Relaxed structures from a DFT study of interstitial Li at the As core of the perfect 60° dislocation in GaAs (F-43m)

They can include metastable forms and reference structures, such as a clean host or a free molecule. Learned potentials proposed many of the starting structures, and made any amorphous part.

The defect in the dipole's cell (As288Ga288Li, charge +2), relaxed in r2SCAN:
577
Lattice="18.9511 -19.7375 -0.8986 22.6495 19.7375 0.508 0 0 16.0337" pbc="T T T"
As 24.825 -0.433 -0.229
As 23.018 -3.708 0.009
Ga 18.344 -2.879 -0.007
Ga 25.325 -2.87 0.013
Ga 23.184 -6.172 0.14
As 16.105 -3.754 0.081
As 20.641 -16.858 0.211
Ga 23.018 -16.02 0.207
As 23.187 -13.556 0.237
As 25.606 -10.274 0.23
Ga 20.929 -9.451 0.222
As 20.876 -6.99 0.162
As 27.959 -6.92 0.206
Ga 16.272 -6.196 0.223
As 30.338 -3.437 0.189
Ga 16.12 -16.035 0.268
As 16.276 -13.581 0.329
Ga 25.549 -12.763 0.252
Ga 18.579 -12.739 0.267
As 18.624 -10.283 0.268
Ga 27.951 -9.437 0.27
Ga 30.301 -5.992 0.272
As 11.159 -0.677 0.282
Ga 14.07 -9.482 0.387
As 14.014 -7.058 0.39
Ga 11.647 -3.055 0.419
As 11.787 -10.29 0.514
Ga 32.876 -2.741 0.495
Ga 9.474 -6.384 0.619
As 7.159 -7.053 0.727
As 9.467 -3.997 0.733
As 40.423 -0.434 0.666
As 33.501 -0.32 0.74
Ga 35.91 0.443 0.695
As 36.459 2.867 0.84
Ga 5.161 -2.87 0.875
Ga 1.19 0.445 1.049
Ga 32.14 3.968 1.01
Ga 34.445 7.041 0.963
As 5.665 -0.443 1.08
Ga 8.06 0.305 1.061
As 8.82 2.734 1.146
As 29.904 3.109 1.148
As 32.132 6.356 1.064
Ga 11.416 3.569 1.237
As 11.317 6.062 1.25
Ga 27.564 7.073 1.243
Ga 29.814 10.276 1.166
Ga 13.674 6.942 1.325
As 13.662 9.455 1.275
As 27.522 9.494 1.26
Ga 16.008 10.276 1.349
Ga 25.329 13.585 1.341
Ga 25.451 3.741 1.416
As 18.409 6.153 1.408
As 25.315 6.186 1.355
Ga 20.716 6.983 1.405
As 20.67 9.444 1.377
Ga 22.974 10.28 1.352
As 23.026 12.737 1.381
As 16.066 12.762 1.355
Ga 18.425 13.558 1.397
As 25.496 16.039 1.422
As 14.448 -0.541 1.549
As 16.264 2.832 1.451
As 23.214 2.859 1.506
Ga 18.568 3.689 1.491
As 18.621 16.022 1.459
Ga 20.993 16.865 1.466
As 21.367 -0.44 1.748
Ga 16.687 0.384 1.661
Ga 23.626 0.42 1.733
As 28.275 -0.36 1.774
As 19.522 -3.715 2.021
Ga 21.801 -2.881 1.984
As 26.606 -3.657 2.062
Ga 14.945 -2.931 2.066
Ga 28.952 -2.772 2.121
Ga 30.27 0.901 2.066
Ga 19.532 -16.02 2.223
Ga 22.037 -12.731 2.242
As 22.093 -10.266 2.229
Ga 24.423 -9.452 2.225
As 17.423 -7.012 2.228
As 24.39 -6.977 2.16
Ga 19.703 -6.171 2.158
Ga 26.718 -6.137 2.185
Li 10.765 0.938 2.217
As 17.198 -16.882 2.261
As 19.708 -13.562 2.264
Ga 15.181 -12.729 2.347
As 29.117 -10.312 2.295
Ga 17.485 -9.46 2.277
As 31.477 -6.887 2.307
As 15.201 -10.294 2.377
Ga 12.873 -6.274 2.413
As 12.76 -3.855 2.401
Ga 10.641 -9.525 2.54
Ga 33.855 -6.123 2.454
As 34.015 -3.638 2.506
As 10.614 -7.125 2.599
Ga 36.45 -2.863 2.569
As 36.968 -0.431 2.688
Ga 39.347 0.421 2.678
Ga 6.07 -6.217 2.755
Ga 8.455 -3.145 2.783
Ga 32.571 0.728 2.788
As 6.147 -3.783 2.859
Ga 35.462 3.789 2.862
As 35.541 6.211 2.947
As 33.172 3.084 2.983
As 8.985 -0.761 3.134
As 2.26 -0.413 3.05
Ga 4.629 0.446 3.092
As 5.195 2.869 3.11
Ga 7.64 3.622 3.145
Ga 30.998 7.114 3.091
As 30.966 9.515 3.148
Ga 28.765 3.903 3.169
As 7.755 6.112 3.162
As 28.719 6.31 3.231
As 12.671 2.707 3.312
Ga 10.127 6.904 3.25
As 24.112 9.455 3.349
Ga 12.489 10.322 3.26
Ga 26.394 10.302 3.28
As 26.422 12.738 3.33
As 26.601 2.912 3.426
Ga 15.024 3.639 3.415
As 14.879 6.121 3.356
As 21.885 6.159 3.414
Ga 17.212 6.966 3.399
Ga 24.164 7.005 3.363
As 17.18 9.443 3.362
Ga 19.51 10.263 3.381
As 19.571 12.729 3.399
Ga 21.899 13.564 3.395
Ga 24.428 16.889 3.442
Ga 13.224 0.195 3.498
As 19.77 2.857 3.522
Ga 22.047 3.703 3.495
As 22.095 16.023 3.462
As 17.902 -0.446 3.715
Ga 20.166 0.411 3.712
Ga 27.047 0.496 3.726
As 24.825 -0.433 3.78
As 23.018 -3.708 4.018
Ga 18.344 -2.88 4.004
Ga 25.325 -2.87 4.022
Ga 23.184 -6.172 4.148
As 16.104 -3.753 4.091
As 20.64 -16.858 4.221
Ga 23.017 -16.019 4.22
As 23.186 -13.555 4.246
As 25.607 -10.274 4.239
Ga 20.929 -9.451 4.231
As 20.876 -6.99 4.17
As 27.959 -6.919 4.215
Ga 16.271 -6.197 4.231
As 30.338 -3.437 4.197
Ga 16.12 -16.035 4.277
As 16.276 -13.581 4.338
Ga 25.549 -12.763 4.262
Ga 18.579 -12.739 4.276
As 18.625 -10.283 4.277
Ga 27.951 -9.435 4.281
Ga 30.301 -5.992 4.281
Ga 14.071 -9.483 4.396
As 14.014 -7.058 4.401
Ga 11.646 -3.038 4.42
As 11.129 -0.653 4.421
As 11.787 -10.29 4.523
Ga 32.876 -2.741 4.503
Ga 9.476 -6.379 4.632
As 7.161 -7.052 4.736
As 40.421 -0.435 4.675
As 33.501 -0.319 4.749
Ga 35.91 0.443 4.703
As 9.47 -3.993 4.759
As 36.459 2.867 4.848
Ga 5.164 -2.859 4.892
Ga 32.141 3.968 5.018
Ga 34.445 7.042 4.971
As 5.693 -0.438 5.092
Ga 8.104 0.344 5.115
Ga 1.188 0.444 5.061
As 32.132 6.357 5.073
As 8.815 2.747 5.152
As 29.905 3.109 5.156
Ga 29.815 10.277 5.175
Ga 11.352 3.465 5.284
As 11.314 6.008 5.262
Ga 13.654 6.927 5.338
Ga 27.565 7.074 5.252
As 13.658 9.445 5.284
As 27.523 9.494 5.269
Ga 25.451 3.741 5.424
As 18.408 6.154 5.418
As 25.315 6.187 5.364
Ga 20.716 6.983 5.413
As 20.67 9.444 5.386
Ga 16.004 10.272 5.358
Ga 22.974 10.28 5.36
As 23.027 12.738 5.39
As 16.064 12.759 5.363
Ga 18.424 13.556 5.405
Ga 25.33 13.587 5.35
As 25.5 16.041 5.431
As 16.257 2.838 5.474
As 23.214 2.859 5.515
Ga 18.565 3.69 5.5
As 18.62 16.021 5.468
Ga 20.993 16.864 5.475
As 14.46 -0.54 5.597
Ga 16.696 0.395 5.674
Ga 23.625 0.42 5.741
As 21.365 -0.44 5.757
As 28.275 -0.36 5.782
As 19.522 -3.715 6.03
Ga 21.801 -2.881 5.992
As 26.606 -3.657 6.071
Ga 14.937 -2.945 6.079
Ga 28.952 -2.772 6.129
Ga 30.27 0.901 6.075
Ga 19.532 -16.02 6.232
As 22.093 -10.266 6.238
Ga 24.423 -9.452 6.233
As 17.423 -7.011 6.237
As 24.39 -6.976 6.169
Ga 19.703 -6.171 6.166
Ga 26.717 -6.136 6.194
As 17.197 -16.882 6.269
As 19.708 -13.562 6.273
Ga 22.037 -12.73 6.251
As 29.118 -10.316 6.302
Ga 17.485 -9.459 6.286
As 31.477 -6.888 6.315
Ga 15.181 -12.729 6.355
As 15.201 -10.294 6.386
Ga 12.871 -6.267 6.421
As 12.748 -3.851 6.41
Ga 10.641 -9.525 6.549
Ga 33.854 -6.123 6.462
As 34.014 -3.638 6.514
As 10.615 -7.126 6.61
Ga 36.449 -2.863 6.578
As 36.968 -0.432 6.697
Ga 39.347 0.421 6.687
Ga 6.072 -6.212 6.764
Ga 8.454 -3.097 6.805
Ga 32.571 0.728 6.797
As 6.155 -3.779 6.868
Ga 35.462 3.789 6.871
As 33.172 3.084 6.992
As 35.541 6.211 6.955
As 9.039 -0.73 7.118
As 2.263 -0.413 7.058
Ga 4.636 0.441 7.095
As 5.198 2.866 7.119
Ga 30.998 7.114 7.1
Ga 7.642 3.627 7.156
Ga 28.765 3.903 7.178
As 7.757 6.115 7.171
As 28.719 6.31 7.239
Ga 10.134 6.895 7.247
As 30.966 9.515 7.157
As 12.667 2.714 7.319
Ga 12.488 10.32 7.267
Ga 26.394 10.304 7.288
As 26.424 12.74 7.338
As 26.601 2.912 7.435
Ga 14.991 3.644 7.434
As 14.881 6.126 7.364
As 21.884 6.159 7.423
Ga 17.21 6.969 7.408
Ga 24.164 7.006 7.372
As 17.181 9.445 7.371
As 24.113 9.455 7.357
Ga 19.51 10.264 7.389
As 19.572 12.73 7.407
Ga 21.9 13.564 7.403
Ga 13.138 0.25 7.463
As 19.769 2.858 7.53
Ga 22.045 3.704 7.503
As 22.096 16.024 7.47
Ga 24.428 16.89 7.45
As 17.901 -0.443 7.728
Ga 20.165 0.412 7.721
Ga 27.047 0.496 7.734
As 24.825 -0.433 7.788
As 23.018 -3.708 8.027
Ga 18.341 -2.879 8.011
Ga 25.325 -2.87 8.03
As 16.102 -3.752 8.105
As 20.641 -16.858 8.229
Ga 23.018 -16.021 8.226
As 25.607 -10.273 8.247
Ga 20.929 -9.451 8.24
As 20.876 -6.99 8.179
As 27.959 -6.92 8.222
Ga 16.27 -6.196 8.241
Ga 23.184 -6.172 8.157
As 30.338 -3.437 8.205
Ga 16.12 -16.035 8.286
As 16.276 -13.58 8.347
As 23.187 -13.556 8.254
Ga 25.55 -12.762 8.27
Ga 18.579 -12.739 8.284
As 18.624 -10.283 8.286
Ga 27.953 -9.437 8.287
Ga 30.301 -5.992 8.288
Ga 14.07 -9.481 8.404
As 14.013 -7.056 8.408
Ga 11.642 -3.015 8.435
As 11.13 -0.642 8.412
As 11.787 -10.29 8.531
Ga 32.876 -2.741 8.511
Ga 9.474 -6.373 8.639
As 7.161 -7.052 8.744
As 40.423 -0.435 8.683
Ga 35.91 0.443 8.712
As 9.471 -3.99 8.763
As 33.501 -0.319 8.757
Ga 5.165 -2.857 8.897
As 36.46 2.867 8.857
Ga 32.14 3.969 9.026
Ga 34.445 7.042 8.98
As 5.702 -0.44 9.095
Ga 8.121 0.336 9.095
Ga 1.19 0.444 9.068
As 32.132 6.357 9.081
As 8.818 2.744 9.157
As 29.905 3.109 9.165
Ga 29.815 10.278 9.183
Ga 11.351 3.46 9.283
As 11.314 6.007 9.268
Ga 13.652 6.928 9.344
Ga 27.565 7.074 9.26
As 13.658 9.447 9.292
As 27.523 9.494 9.277
Ga 25.451 3.742 9.432
As 18.408 6.154 9.425
As 25.316 6.187 9.372
Ga 20.715 6.983 9.421
As 20.67 9.444 9.394
Ga 16.003 10.273 9.366
Ga 22.974 10.281 9.369
As 23.027 12.738 9.398
As 16.064 12.76 9.371
Ga 18.424 13.557 9.414
Ga 25.33 13.588 9.358
As 25.501 16.041 9.439
As 16.255 2.839 9.477
As 23.214 2.859 9.523
Ga 18.561 3.69 9.508
As 18.62 16.022 9.476
Ga 20.993 16.864 9.483
As 14.446 -0.537 9.569
Ga 16.678 0.392 9.684
Ga 23.625 0.42 9.749
As 21.367 -0.44 9.765
As 28.275 -0.36 9.79
As 19.52 -3.714 10.038
Ga 21.799 -2.881 10
As 26.606 -3.657 10.079
Ga 14.932 -2.926 10.088
Ga 28.952 -2.772 10.137
Ga 30.27 0.901 10.083
Ga 19.533 -16.02 10.24
As 22.093 -10.266 10.246
Ga 24.424 -9.454 10.242
As 17.422 -7.011 10.246
As 24.391 -6.977 10.178
Ga 19.702 -6.17 10.174
Ga 26.717 -6.136 10.201
As 17.198 -16.882 10.278
As 19.709 -13.562 10.282
Ga 22.037 -12.731 10.258
As 29.118 -10.315 10.31
Ga 17.485 -9.459 10.294
As 31.477 -6.886 10.324
Ga 15.181 -12.728 10.364
As 15.2 -10.293 10.394
Ga 12.871 -6.265 10.429
As 12.749 -3.851 10.416
Ga 33.854 -6.122 10.47
As 34.015 -3.638 10.522
Ga 10.64 -9.523 10.557
As 10.615 -7.124 10.616
Ga 36.449 -2.863 10.586
As 36.968 -0.431 10.705
Ga 39.347 0.421 10.695
Ga 6.072 -6.21 10.771
Ga 8.457 -3.096 10.807
Ga 32.571 0.728 10.805
As 6.157 -3.778 10.874
Ga 35.462 3.789 10.879
As 33.172 3.084 11
As 35.541 6.211 10.963
As 9.046 -0.729 11.112
As 2.265 -0.413 11.065
Ga 4.639 0.44 11.094
As 5.2 2.865 11.125
Ga 30.998 7.114 11.108
Ga 7.644 3.626 11.151
Ga 28.765 3.904 11.186
As 7.758 6.115 11.179
As 28.719 6.31 11.247
Ga 10.135 6.897 11.247
As 30.966 9.515 11.165
As 12.67 2.711 11.321
Ga 12.488 10.322 11.274
Ga 26.394 10.304 11.296
As 26.425 12.74 11.346
Ga 13.14 0.244 11.447
As 26.601 2.912 11.443
Ga 14.992 3.643 11.436
As 14.881 6.126 11.37
As 21.885 6.16 11.43
Ga 17.21 6.969 11.415
Ga 24.164 7.006 11.38
As 17.181 9.445 11.378
As 24.113 9.456 11.365
Ga 19.51 10.264 11.397
As 19.572 12.73 11.415
Ga 21.9 13.564 11.411
As 19.771 2.859 11.536
Ga 22.047 3.704 11.511
As 22.096 16.024 11.478
Ga 24.428 16.89 11.457
As 17.904 -0.443 11.731
Ga 20.166 0.412 11.728
Ga 27.047 0.496 11.743
As 24.825 -0.433 11.796
As 23.018 -3.708 12.035
Ga 18.34 -2.878 12.019
Ga 25.325 -2.87 12.038
As 16.099 -3.749 12.11
As 20.642 -16.859 12.238
Ga 23.02 -16.021 12.231
Ga 20.929 -9.451 12.248
As 20.876 -6.99 12.187
As 27.959 -6.919 12.23
Ga 16.27 -6.192 12.249
Ga 23.184 -6.172 12.165
As 30.338 -3.436 12.214
Ga 16.12 -16.035 12.293
As 23.187 -13.556 12.263
Ga 25.551 -12.767 12.277
Ga 18.579 -12.739 12.292
As 18.624 -10.283 12.294
As 25.608 -10.276 12.257
Ga 27.951 -9.435 12.292
Ga 30.301 -5.992 12.296
As 16.276 -13.58 12.355
Ga 14.07 -9.481 12.413
As 14.013 -7.057 12.416
Ga 11.644 -3.013 12.437
As 11.132 -0.639 12.413
As 11.787 -10.29 12.539
Ga 32.876 -2.741 12.52
Ga 9.474 -6.374 12.646
As 40.422 -0.435 12.691
Ga 35.91 0.443 12.72
As 7.161 -7.052 12.751
As 9.473 -3.99 12.766
As 33.501 -0.319 12.765
Ga 5.164 -2.859 12.9
As 36.459 2.867 12.865
Ga 32.14 3.968 13.035
Ga 34.445 7.042 12.988
As 5.701 -0.441 13.1
Ga 8.121 0.334 13.082
Ga 1.19 0.444 13.073
As 32.132 6.356 13.09
As 8.823 2.741 13.156
As 29.904 3.109 13.173
Ga 29.815 10.278 13.191
Ga 11.353 3.464 13.276
As 11.316 6.009 13.271
Ga 13.655 6.931 13.348
Ga 27.564 7.074 13.268
As 13.659 9.448 13.299
As 27.523 9.494 13.285
Ga 25.451 3.742 13.441
As 18.41 6.155 13.432
As 25.315 6.187 13.381
Ga 20.716 6.984 13.429
As 20.671 9.445 13.402
Ga 16.005 10.273 13.373
Ga 22.975 10.281 13.377
As 23.027 12.738 13.406
As 16.064 12.761 13.379
Ga 18.424 13.557 13.422
Ga 25.33 13.587 13.366
As 25.5 16.04 13.446
As 16.262 2.838 13.479
As 23.214 2.859 13.531
Ga 18.565 3.691 13.515
As 18.62 16.022 13.484
Ga 20.993 16.864 13.491
As 14.457 -0.537 13.564
Ga 16.688 0.391 13.687
As 21.367 -0.44 13.773
As 28.275 -0.36 13.799
Ga 23.625 0.42 13.758
As 19.522 -3.715 14.045
Ga 21.8 -2.881 14.008
As 26.606 -3.657 14.087
Ga 14.936 -2.924 14.097
Ga 28.952 -2.772 14.146
Ga 30.27 0.901 14.092
Ga 19.532 -16.02 14.247
Ga 24.423 -9.452 14.249
As 24.39 -6.977 14.185
Ga 19.703 -6.171 14.183
Ga 26.718 -6.137 14.21
As 17.198 -16.882 14.286
As 19.708 -13.562 14.29
Ga 22.037 -12.731 14.266
As 22.093 -10.266 14.254
As 29.117 -10.311 14.317
Ga 17.485 -9.459 14.302
As 17.423 -7.011 14.252
As 31.477 -6.886 14.332
Ga 15.181 -12.729 14.372
As 15.201 -10.294 14.402
Ga 12.872 -6.267 14.437
As 12.751 -3.851 14.419
Ga 33.855 -6.122 14.479
As 34.015 -3.638 14.531
Ga 10.641 -9.526 14.565
As 10.615 -7.126 14.622
Ga 36.45 -2.863 14.594
As 36.968 -0.431 14.714
Ga 39.347 0.421 14.703
Ga 6.072 -6.213 14.779
Ga 8.455 -3.104 14.804
Ga 32.571 0.728 14.813
As 6.154 -3.78 14.88
Ga 35.462 3.789 14.887
As 33.172 3.084 15.009
As 35.541 6.211 14.972
As 9.018 -0.728 15.119
As 2.261 -0.414 15.073
Ga 4.632 0.442 15.092
As 5.2 2.865 15.135
Ga 7.648 3.614 15.145
Ga 30.998 7.114 15.116
Ga 28.765 3.903 15.194
As 7.758 6.106 15.191
Ga 10.129 6.905 15.24
As 30.966 9.515 15.173
As 12.682 2.729 15.32
As 28.719 6.31 15.256
Ga 12.489 10.323 15.281
Ga 26.394 10.303 15.305
Ga 13.181 0.267 15.443
Ga 15.012 3.651 15.439
As 14.886 6.131 15.376
As 21.885 6.16 15.439
Ga 17.216 6.972 15.422
Ga 24.164 7.006 15.388
As 17.183 9.447 15.387
As 24.113 9.455 15.374
Ga 19.512 10.265 15.405
As 19.572 12.731 15.424
As 26.424 12.74 15.354
Ga 21.9 13.564 15.419
As 19.771 2.858 15.545
As 26.601 2.912 15.451
Ga 22.047 3.704 15.52
As 22.095 16.024 15.486
Ga 24.427 16.889 15.464
As 17.904 -0.445 15.738
Ga 20.167 0.412 15.737
Ga 27.047 0.496 15.751
